Simulation summary

r²SCAN+U gives the (100) surface of Sr2NiMoO6 in I4/m a surface energy of 1.10 J/m2.